Task: estimate the r2SCAN+rVV10 result for a shorted thin-film capacitor of wurtzite-structured Al0.67Sc0.33N(0001) with Si-terminated CoSi2(111) as top and bottom electrodes (8 cation planes thick, ordered alloy with zigzag chains of the rarer cation, fluorite-type CoSi2 strained to fit the film, abrupt single-domain model, polarized from bottom to top, with one N vacancy in the outermost layer at the top interface, one per 83 Å², neutral cell, planes counted from the interface that the polarization points away from) (remark: not checked against measurements; an electrode reconstructed).
Answer: average cation charge from Bader analysis in cation layer 7 2.22 e and average cation charge from Bader analysis in cation layer 8 2.03 e

Q: What does LAK on r2SCAN geometries give for a Zn atom (bonded to 4 O; 3.72 Å from the defect) at an O vacancy holding two H (charge 0; as two H on metals; the missing O was bonded to 3 In and 1 Zn; nearest metals Zn at 2.3 Å, In at 2.3 Å, In at 2.4 Å, In at 2.5 Å and In at 3.0 Å) in amorphous In-Ga-Zn oxide (In:Ga:Zn = 1:3:6) (remark: such values missed their lab check; a learned potential made the glass)?
A: The ⁶⁷Zn quadrupolar coupling constant C_Q is -23.3 MHz.

Task: estimate the LAK on r2SCAN geometries result for an In atom (neighbours O at 2.11, 2.12, 2.14, 2.17, 2.21 and 2.57 Å; nearest metal In at 3.22 Å; 2.6 Å from the defect) at interstitial H (charge +1; as a hydroxyl; nearest metals Ga at 2.4 Å, In at 2.6 Å, In at 2.7 Å, In at 2.8 Å and In at 3.1 Å) in amorphous InGaO_x (In/Ga = 3/1) (remark: such values missed their lab check, which had only other elements; a learned potential made the glass).
Answer: QCC C_Q for In-115 -144 MHz and quadrupole asymmetry parameter η 0.39

Task: estimate the DLPNO-CCSD(T)/CBS//B3LYP-D4 plus ωB97M-V/SMD solvation result for the Si-C bond-breaking step in wet etching of low-k SiCOH (modeled by the Si(OH)F2-CH3 cluster) by aqueous NH2O⁻ (3 further explicit waters, etchant at 1 mol/L, associative path) (remark: this method missed its lab check).
Answer: ΔG(separated reactants → reactant complex) at 25 °C -28.7 kJ mol⁻¹, Gibbs energy of the first transition state relative to the separated reactants (2 Si-O bonds form and H transfer, 25 °C) 80.3 kJ/mol, ΔG(separated reactants → intermediate adduct) at 25 °C 28.2 kJ mol⁻¹, ΔG‡(TS2) with respect to the separated reactants for Si–C scission with H transfer at 25 °C 97.8 kJ mol⁻¹ and Gibbs energy ΔG of the post-reactive complex relative to the reactants at infinite separation (25 °C) -128.8 kJ mol⁻¹